First-principles data

At the r2SCAN+rVV10 level, isolated Mn(ads) on biaxially strained Ta(110) (ε = −1.5%, compressive) shows a d_min(adatom–Ta) at the lowest-energy adsorption site of 2.66 Å, a h_ad at the global-minimum site (zero at the clean surface's outermost atom) of 2.03 Å, a net Bader charge at the lowest-energy adsorption site of 0.01 e and a magnitude of the Hirshfeld atomic spin population N↑ − N↓ of the adatom at the minimum-energy site of 4.20 μ_B.